Calculated properties

crystal  symmetry  case  theory  remark  result
monoclinic ScInAl2N4  C2/m, No. 12  Pb-for-Al substitution (Pb_Al), site fraction 1/8  HSE06  doubtful: a hybrid seldom loses a moment, so this one has probably kept a false state from its start  theoretical largest Eg near the Fermi energy 2.267 eV; theoretical E_LUMO − E_HOMO 0.000 eV; net spin magnetization integrated over the cell 0.000 Bohr magnetons; largest local magnetic moment (spin contribution) 0.000 Bohr magnetons
tetragonal KAuTe2(100)  P4/mbm, No. 127  16.1 Å thick film  PET-OMAD-S (machine-learned potential)  -  surface formation energy 0.1 J/m2